Calculated properties

Formula, Symmetry, Theory, Ba 5d projected DOS at the Fermi level (states/eV per Ba atom), Mn 3d projected DOS at the Fermi level (states/eV per Mn atom), P 3p projected DOS at the Fermi level (states/eV per P atom), Se 4p projected DOS at the Fermi level (states/eV per Se atom)
BaMnP2Se8, #147, r²SCAN+rVV10, 0.024, 0.13, 0.010, 0.095